LDA gives HfPtS2Te2 in Pm a density of states N(E) averaged over approximately EF ± 0.2 eV of 0.197 states/eV per atom.
PBEsol+D3(BJ) predicts that the InB2P3 (100) surface in No. 44 (d_slab = 6.8 Å) has a calculated direct gap Eg,dir of 0.714 eV.